Calculated properties

[r2SCAN+rVV10] BiTeS₄ in C2, spin polarization neglected: mean atomic volume = 26 Å^3/atom